Calculated properties

TiCl4 adsorbed on AlN(10-10), with one OH on each top Al and one H on each top N, coverage 1.08 per nm², intact; r2SCAN+rVV10 (remark: the surface is metastable, as it has a lower form); minimum Ti-O distance between adsorbate Ti and surface O: 2.15 Å; shortest N-H···Cl hydrogen bond length, from surface H to acceptor Cl: 2.51 Å; largest change in Ti-Cl bond length on adsorption: 0.227 Å